DFT results

formula  space group  case  functional  remark  result
BaAgCu  P-6m2  -  r²SCAN+D3(BJ)-ATM  -  V/N 26.7 Å^3/atom
CaLaAuCu  Amm2  -  PBEsol  -  bulk modulus K 56 GPa
MgScMoO4  Imma  -  SevenNet-0 (machine-learned potential)  doubtful: it relaxed to a cell whose proportions differ from the given one's by over 8%  isotropic shear modulus μ (Hill approximation) 37.78 GPa; Young's modulus (Voigt–Reuss–Hill average) 102.8 GPa; Poisson's ratio ν_H in the Hill approximation 0.361; aggregate compressional wave velocity V_P 6.305 km/s; S-wave velocity of the polycrystalline material 2.938 km/s; Debye temperature Θ_D from the average sound velocity 425.3 K
K3NbSe4  I-43m  -  r²SCAN-L  -  electron effective mass 1.06 m₀
1T-titanium diselenide  -  +2.4% uniaxial deformation along [1-100]  HSE12s  -  density of states N(E) averaged over approximately E_F ± 0.2 eV 0.060 states/eV per atom
Ti3S2Se4  P3m1  +1% equibiaxial strain in (0001), other strain components zero  r²SCAN+D3(BJ)  -  density of states N(E) averaged over approximately E_F ± 0.2 eV 0.187 states/eV per atom; elastic strain energy 1.871 meV atom⁻¹; average in-plane stress (tensile positive) 1.488 GPa
MgCu2Ga  P4/mmm  -  LDA  -  density of states N(E) averaged over approximately E_F ± 0.2 eV 0.249 states/eV per atom; average Fermi velocity 11.04 10⁵ m/s
Hf2FeRh  P4/mmm  -  r²SCAN  -  density of states N(E) averaged over approximately E_F ± 0.2 eV 0.509 states/eV per atom; average Fermi velocity 4.723 10⁵ m/s; spin polarization around the Fermi energy 40.29 %; highest spin magnetic moment among all atomic sites 1.527 μ_B
TiRu2Ge  Fm-3m  +1.8% shear strain between [110] and [001]  r²SCAN  -  average nearest-neighbour interatomic distance 2.592 Å; shortest center-to-vertex distance in the Ti coordination polyhedron 2.594 Å; longest center-to-vertex distance in the Ti coordination polyhedron 2.636 Å
LiScRhAs  F-43m  -  MS2  -  electron effective mass 0.80 m₀
NaHBrI  Pm  -  GW (G0W0@HSE06)  -  computed lowest direct band-gap energy E_dir 6.157 eV
ordered Mg0.75Cd0.25S0.25Te0.75  R3m  -  AM05  -  direction-averaged optical dielectric constant 5.853; n_avg (long-wavelength limit, mean over directions) 2.419; Δn (n_e − n_o) -0.051